Task: estimate the GW (G₀W₀@r2SCAN) result for TiHfPb2O6 (space group P4/mmm).
Answer: theoretical smallest direct gap 3.052 eV

Task: estimate the r2SCANh result for pyrite-type GeN2 (-1% uniaxial strain parallel to [111]).
Answer: theoretical smallest direct gap 4.449 eV and median energy of the optical transitions 9.954 eV

Task: estimate the AM05 result for LaAg2SbTe3S (space group Pm) (in the unit cell of Na2LaSbTe3S).
Answer: theoretical smallest direct gap 0.828 eV

Task: estimate the evGW0@r2SCAN result for BaNaAlF6 (space group P312) (at 1.5 GPa).
Answer: theoretical smallest direct gap 11.42 eV

Q: What does HSE06 hybrid DFT give for Mg3S2Se (space group P63mc)?
A: The theoretical smallest direct gap is 3.932 eV.

Q: What does r2SCAN+D3(BJ) give for GaBr2I (space group C2/m) (at p = 6 GPa)?
A: The theoretical smallest direct gap is 2.955 eV.

Q: What does HSE06 hybrid DFT give for HgCd3S2Se2 (space group R3m) (under biaxial strain of -0.8% in the (11-20) plane)?
A: The theoretical smallest direct gap is 1.166 eV, the energy relative to the unstrained cell is 1.101 meV/atom and the mean in-plane stress, positive in tension is -0.682 GPa.

Q: What does HSEsol give for BiSrCs (space group P4/nmm) (at p = 3 GPa)?
A: The theoretical smallest direct gap is 1.621 eV, the hole mass (harmonic mean over directions) is 0.775 m_e and the median energy of the optical transitions is 3.813 eV.